First-principles data

| Formula | Symmetry | System | Functional | Remark | Result |
|---|---|---|---|---|---|
| CaBaSbF | No. 129 | - | DFT (r2SCAN) | doubtful | hole mass (harmonic mean over directions) 1.007 m_e |
| Fr2CsK3I6 | C2/m | - | DFT (PBEsol) | - | hole mass (harmonic mean over directions) 1.087 m_e; shear modulus (Hill average) 5.01 GPa; Young's modulus (Hill average) 13.03 GPa; Poisson's ratio (Hill average) 0.299; longitudinal speed of sound in a polycrystal 2.082 km/s |
| Ca2MgAsClI2 | Pm | - | hybrid DFT (HSE06) | doubtful | hole mass (harmonic mean over directions) 1.082 m_e |
| LaRhF6 | R-3 | - | DFT (r2SCAN) | doubtful: it relaxed to a cell whose proportions differ from the given one's by over 8% | hole mass (harmonic mean over directions) 5.046 m_e; shear modulus (Hill average) 10.82 GPa; Young's modulus (Hill average) 26.93 GPa; elastic constant C11 26.70 GPa; elastic constant C12 4.55 GPa |
| LaZr2NbO8 | I-4 | - | DFT (r2SCAN) | doubtful | hole mass (harmonic mean over directions) 2.193 m_e |
| ordered Cd₀.₂₅Zn₀.₇₅S₀.₇₅Se₀.₂₅ | No. 160 | - | DFT (r2SCAN) | - | hole mass (harmonic mean over directions) 0.408 m_e |
| Ba2ScAgO4 | P4/mmm | - | DFT (PBEsol) | - | hole mass (harmonic mean over directions) 0.868 m_e; shear modulus (Hill average) 35.22 GPa; Young's modulus (Hill average) 93.73 GPa; elastic constant C11 173.9 GPa; elastic constant C12 50.79 GPa |
| LiSr₂AuO₄ (lithium strontium gold oxide) | No. 123 | - | DFT (r2SCAN) | doubtful: two programs disagree under PBEsol | hole mass (harmonic mean over directions) 1.340 m_e |
| PbGeSi₂O₈ | No. 71 | - | DFT (r2SCAN) | - | hole mass (harmonic mean over directions) 1.452 m_e |
| NaAsS₂ | No. 166 | - | mBEEF | doubtful | hole mass (harmonic mean over directions) 0.953 m_e |
| Al₃B₂As₅ | No. 44 | - | DFT (r2SCAN) | - | hole mass (harmonic mean over directions) 0.250 m_e |
| ordered Ga₀.₂₅Al₀.₇₅As₀.₅Sb₀.₅ | No. 115 | - | SCAN | - | hole mass (harmonic mean over directions) 0.177 m_e |
| Hg₂Zn₃MgS₅Se | No. 8 | - | DFT-LDA | - | hole mass (harmonic mean over directions) 0.223 m_e |
| YBS3 | C2/m | - | r²SCAN+D3(BJ)-ATM+SOC | - | hole mass (harmonic mean over directions) 0.769 m_e |
| KRhSe2 | P-3m1 | - | OFR2 | - | hole mass (harmonic mean over directions) 1.386 m_e |
| CdZn₂S₃ (cadmium zinc sulfide) | No. 119 | +0.75% biaxial strain in the (001) plane | DFT-LDA | - | hole mass (harmonic mean over directions) 0.317 m_e; energy relative to the unstrained cell 0.569 meV/atom; mean in-plane stress, positive in tension 0.591 GPa |